polar orthorhombic ZrO2 (space group Pca2_1) with 6.25% of the cations replaced by V and 3.12% of the anions replaced by N (fully relaxed, single Zr30V2O62N2 SQS) was studied in LDA (remark: not checked against measurements), where its mean optical permittivity equals 5.75.

The Be–As complex (Be_Ga–As_Ga) in zinc-blende gallium(III) arsenide in #216 (charge +1, Cs symmetry, local vibrational mode: the 3rd highest of 3) was studied in r2SCAN, where its harmonic wavenumber equals 420 cm-1 and its harmonic wavenumber (64-site cell, one k-point) equals 412 cm-1.

Within r²SCAN+rVV10, SiH2(NEt2)2 adsorbed on bare Pt(111) (coverage 0.60 per nm², reacted: split into SiC8H20N2 (on Pt) and 2 × H (on Pt), 2 Si-H bonds opened) (remark: this method missed its lab check; other products may be lower) is found to have a reactive adsorption energy from the gas (negative if exothermic) of -4.91 eV.

Within PBEsol on r²SCAN geometries, K migration by the vacancy mechanism in RhSi in Pnma (on Si's site, paired with a vacancy of Si, axes b < a < c) (remark: not checked against measurements; the host rearranges differently round the pair and the lone vacancy) is found to have a solute-vacancy binding energy (positive if they attract) of 1.51 eV.

Within r2SCAN, one impact of a neutral 25 eV Kr atom on Si(100)-(2×1) with F-saturated dimers (1 F on each dimer Si) (impinging normally, impact parameters 1.31 Å (Si, 2.5 Å below the top) and 0.63 Å (Si, 3.9 Å below the top), slab 0 K) (remark: not checked against measurements; one trajectory, not a mean) is found to have a lasting energy change (of the relaxed slab holding the Kr and whatever left it, at rest, over the untouched slab and the free projectile) of 6.63 eV.

The B–Al complex (B_Si–Al_Si) in beta-silicon nitride in #176 (most favourable atomic arrangement for each defect charge) was studied in HSE06 (remark: the pair may not be bound; not checked against measurements), where its relaxation volume (charge -2, Fermi level at the valence band top) equals -2.0 Å³, its relaxation volume (charge -2, Fermi level at the conduction band bottom) equals -6.4 Å³, its slope of the formation energy with tensile biaxial strain in the (001) plane (charge -2, Fermi level at the valence band top) equals 76 meV/%, its slope of the formation energy with tensile strain under uniaxial stress along [100] (charge -2, Fermi level at the valence band top, minimum over orientations) equals 1 meV/% and its slope of the formation energy with tensile strain under uniaxial stress along [100] (charge -2, Fermi level at the valence band top, maximum over orientations) equals 40 meV/%.

Within r²SCAN+rVV10//rev-vdW-DF2, the reaction CH3OH* → CH3* + OH* on Ru(0001) precovered with 2.9 tmm per nm² (1.02 nm² cell, tmm: trimethylenemethane) (remark: the same calculation in rev-vdW-DF2 missed its lab check on clean surfaces' barriers; a lower path, on which other bonds change too, may exist; only an estimate, as no saddle converged; it binds differently on the clean surface) is found to have an energy of the transition state less that on the clean surface, both relative to the gas of 0.63 eV.

Within r2SCAN, an In atom (bonded to 6 O at 2.09 to 2.47 Å) in amorphous In-Ga oxide (In:Ga = 1:1) (defect-free, quenched sample 8) (remark: such values missed their lab check, which had only other elements; a learned potential made the glass) is found to have a quadrupole coupling C_Q of ¹¹⁵In of 306 MHz and a field-gradient asymmetry η of 0.23.

an additional O atom in a-VN (begun with parallel moments, in one cell, at the most stable site, with nearby atoms V 1.94, V 1.99, V 2.07, V 2.29 Å away, without zero-point energy) was studied in PBEsol (remark: not checked against measurements; the magnetic state may change with the impurity at a site; the glass itself settled at a site, which makes this unsure; a most stable site has a host atom moved to another place, and a lower one may have been missed; a learned potential made the glass), where its solution energy at the most stable site (per atom, from triplet O2 gas) equals -3.69 eV.

Within PW6B95-D3(BJ)//ωB97X-D3(BJ), the reactant complex of the gas-phase ligand exchange Ir(CH2CHCHCH2)Cp + Al(CH3)3 → Ir(CH2CHCHCH2)(CH3) + Al(CH3)2Cp (in the singlet electronic state) (remark: not checked against measurements) is found to have an enthalpy at 298 K relative to the separated reactants of -60.2 kJ/mol.

Within ωB97M-V/SMD//B3LYP-D4, the cleavage of the Si–N bond of the silicon nitride cluster model SiF3-NHSiH3 by HF in aqueous solution (with 2 extra explicit water molecules and 1 M etchant, via an associative route) (remark: this method missed its lab check) is found to have a Gibbs energy of the reactant complex relative to the separated reactants (25 °C) of 28.2 kJ/mol, a Gibbs energy of the first transition state relative to the separated reactants (Si-F forms and H transfer, 25 °C) of 29.8 kJ/mol, a Gibbs energy of the first intermediate relative to the separated reactants (adduct, 25 °C) of 13.9 kJ/mol, a Gibbs energy of the second intermediate relative to the separated reactants (adduct, 25 °C) of -23.7 kJ/mol, a Gibbs energy of the third transition state relative to the separated reactants (Si-O forms, 25 °C) of -15.3 kJ/mol and a Gibbs energy of the third intermediate relative to the separated reactants (adduct, 25 °C) of -51.7 kJ/mol.

C2H4* dissociation to 2 CH2* on the Al termination of NiAl(100) was studied in harmonic transition-state theory on optB88-vdW//rev-vdW-DF2 (remark: the same calculation in rev-vdW-DF2 missed its lab check on barriers), where its log10 of the forward rate constant in s⁻¹ (200 °C) equals -3.1, its log10 of the forward rate constant in s⁻¹ (300 °C) equals -0.2, its log10 of the forward rate constant in s⁻¹ (400 °C) equals 1.8, its log10 of the backward rate constant in s⁻¹ (300 °C, per site at unit coverages) equals -4.8 and its log10 of the reaction probability per collision from the gas (300 °C) equals -0.8.